Relaxed structures from a DFT study of the etch step ClF3(g) → ClF2 (on 2 N) + F (on 1 Si), with the surface's N-Si and N-Si parted (ClF3 breaking its Cl-F bond) on bare β-Si3N4(10-10)

They can include metastable forms, forms that only their symmetry keeps from distorting, and reference structures, such as a clean host or a free molecule. Many lattices were held, and may come from another functional. Learned potentials proposed many of the starting structures, and made any amorphous part.

A slab (1 Cl, 3 F, 12 H, 48 N and 36 Si atoms), relaxed in r2SCAN+rVV10 with the first 48 atoms held:
100
Lattice="11.5584 0 0 -1.5723 11.451 0 0 0 25" pbc="T T F"
H 10.957 0.417 6
H 8.768 2.325 6
H 6.58 4.234 6
H 4.391 6.142 6
H 2.203 8.051 6
H 0.014 9.96 6
H 4.838 0.961 7.159
H 2.649 2.869 7.159
H 0.461 4.778 7.159
H 9.831 6.686 7.159
H 7.642 8.595 7.159
H 5.454 10.504 7.159
Si 10.872 0.317 7.477
Si 8.683 2.225 7.477
Si 6.495 4.134 7.477
Si 4.306 6.042 7.477
Si 2.118 7.951 7.477
Si -0.071 9.859 7.477
N 5.232 0.477 7.955
N 9.247 0.663 7.975
N 3.044 2.386 7.955
N 7.058 2.571 7.975
N 0.855 4.294 7.955
N 4.87 4.48 7.975
N 10.225 6.203 7.955
N 2.681 6.388 7.975
N 8.037 8.111 7.955
N 0.493 8.297 7.975
N 5.848 10.02 7.955
N 9.863 10.205 7.975
N 0.355 1.511 8.179
N 9.725 3.42 8.179
N 7.536 5.328 8.179
N 5.348 7.237 8.179
N 3.159 9.145 8.179
N 0.971 11.054 8.179
Si 1.998 1.187 8.629
Si -0.191 3.095 8.629
Si 9.18 5.003 8.629
Si 6.991 6.912 8.629
Si 4.803 8.82 8.629
Si 2.614 10.729 8.629
Si 6.138 1.516 8.997
Si 3.95 3.425 8.997
Si 1.761 5.333 8.997
Si -0.427 7.242 8.997
Si 8.943 9.15 8.997
Si 6.754 11.059 8.997
N 7.269 0.599 9.923
N 5.067 2.517 9.924
N 2.901 4.438 9.931
N 0.684 6.323 9.926
N 10.067 8.233 9.924
N 7.89 10.164 9.931
N 2.742 10.848 10.344
N 2.109 1.264 10.378
N -0.062 3.184 10.361
N 7.085 7.025 10.363
N 4.891 8.919 10.378
N 9.103 4.894 10.471
Si 3.34 0.453 11.318
Si 1.197 2.432 11.343
Si 6.169 8.176 11.345
Si 3.918 10.028 11.318
Si 10.613 4.309 11.39
Si 8.318 6.309 11.391
Si 7.365 0.733 11.647
Si 5.196 2.622 11.648
Si 2.927 4.479 11.695
Si 0.748 6.439 11.699
Si 10.18 8.297 11.696
Si 7.941 10.187 11.695
Si 8.047 3.688 11.812
N 6.93 2.421 11.922
N 9.034 0.414 12.076
N 4.658 4.234 12.074
N 2.474 6.153 12.063
N 0.315 8.088 12.067
N 9.663 9.966 12.059
Si 3.529 7.39 12.224
Si -0.801 11.167 12.217
N 0.171 1.27 12.31
N 4.271 1.42 12.33
Si 10.111 1.624 12.28
N 9.573 3.175 12.327
N 7.334 5.129 12.332
Si 5.722 5.454 12.282
N 5.151 7.009 12.316
N 2.965 8.939 12.338
N 0.81 10.817 12.338
N 4.744 11.087 12.329
N 2.043 3.321 12.389
N -0.174 5.297 12.383
N 9.191 7.212 12.38
N 6.931 9.137 12.39
Si 1.318 9.226 12.804
Cl 5.136 0.335 13.794
F 1.246 9.135 14.375
F 4.022 0.985 15.031
F 4.383 10.77 15.011
